First-principles data

| compound | space group | case | functional | on-current of the ring's n-type transistor [μA/μm] | on-current of the ring's p-type transistor [μA/μm] |
|---|---|---|---|---|---|
| Pb2Se5 (lead selenide) | P21212 | level: amset-hse06, length: 12, thickness: 3, oxide: 0.7, gates: 2, supply: 0.6, off: -8 | DEVSIM on a coarser mesh, from AMSET on HSE06's bands | 478 | 616 |